Simulation summary

## SnTi2S5Te (space group P1)
r2SCAN+D3(BJ) results
formation enthalpy: -1.1 eV per atom

## ordered In0.75Ga0.25SeI (space group P1)
r2SCAN+D3(BJ) results
hole effective mass mh* harmonically averaged over directions: 0.609 m_0
highest Γ-point phonon frequency of the simulation cell: 253.9 cm⁻¹
mixing energy relative to GaSeI and InSeI in the C2/m structure: 3.021 meV/atom